First-principles data

Within r²SCAN+rVV10 with HSE06 band edges, a film of AuSn(0001) on BeS(110) (remark: this method failed a lab check: a barrier's change between two metals on one substrate) is found to have an electron barrier of 1.82 eV and a hole barrier of 2.26 eV. P63/mcm Sc5Si3(0001) on P-3m1 CaMg2Sb2(0001) was studied in r²SCAN+rVV10 with HSE06 band edges (remark: this method failed a lab check: a barrier's change between two metals on one substrate), where its electron barrier equals 0.0695 eV and its hole barrier equals 1.10 eV. Within r²SCAN+rVV10 with HSE06 band edges, a film of Ti(10-10) on SrSnO$_{3}$(010) (remark: this method failed a lab check: a barrier's change between two metals on one substrate) is found to have an electron barrier of -0.174 eV and a hole barrier of 3.75 eV. I4/mcm CuAl2(211) on F-43m AlSb(110) was studied in r²SCAN+rVV10 with HSE06 band edges (remark: this method failed a lab check: a barrier's change between two metals on one substrate), where its electron barrier equals 0.905 eV and its hole barrier equals 0.649 eV.